Compound  Space group  Functional  Remark  Calculated electronic band gap [eV]
BaSn2Bi2  I4/mmm  HSE06 hybrid DFT  -  0.0
K3Tb2ErO6  C2/m, No. 12  HSE06 hybrid DFT  4f levels left out  5.5